Computed values

* Sc5BiTe4 (Immm), (010)-oriented surface, 11.7-Å-thick slab: DFT-PBEsol surface energy 0.3 J/m²
* Mo3As2P (R32): SCAN DOS within ~0.4 eV of E_F 0.420 states/eV per atom